Calculations on the B_Al-Sc_Al complex in wurtzite aluminum nitride (charge 0, atom: B with 4 N at 1.62 to 1.72 Å, part of the defect) with HSE06 ΔSCF on r2SCAN geometries (remark: such values missed their lab check, which had only other elements) yield a B 1s BE shift referenced to the boron-on-aluminum defect with charge 0 of -0.08 eV.